BaTiV2O8 in P-3m1, #164 | DFT (PBEsol) | lowest ω_opt(Γ) (< 0 if imaginary): 27.01 cm^-1 | one-third of the trace of the high-frequency dielectric tensor: 4.702 | n∞ (orientational average): 2.168 | optical birefringence (extraordinary minus ordinary): -0.163
Al5NP4 in I-4 | r2SCAN meta-GGA (remark: without LO-TO splitting) | ω_max(Γ): 590 cm^-1
CuSnPTe in R3m, #160, in the unit cell of CuSnAsTe | r2SCAN meta-GGA | lowest ω_opt(Γ) (< 0 if imaginary): 49.14 cm^-1
Ta4Ti2C3 in P31m, #157 | SevenNet-l3i5 (machine-learned potential) | average volume per atom: 14 Å³ per atom
Nb2IrCo3 in R-3m, #166 | HISS | near-Fermi-level density of states (DOS, window half-width ≈ 0.2 eV): 0.605 states/eV per atom
Tl2MgGeS4 in I-42m, #121 | r²SCAN+SOC | hole effective mass (harmonic mean over directions): 0.726 m0
Nb6MoSn in Pm-3, #200 | DFT (PBEsol) | Voigt–Reuss–Hill shear modulus: 73.49 GPa | Young's modulus (Voigt–Reuss–Hill average): 195.5 GPa | C11: 326.8 GPa | C12: 124.4 GPa | C44: 59.20 GPa | νH: 0.330
RuAgBi2O6 in R3, #146 | DFT (PBEsol) | C13: 57.95 GPa | C33: 58.87 GPa | C44: 28.54 GPa | maximum site-projected spin moment: 0.296 Bohr magnetons | νH: 0.372 | speed of sound (longitudinal, polycrystalline): 3.497 km s⁻¹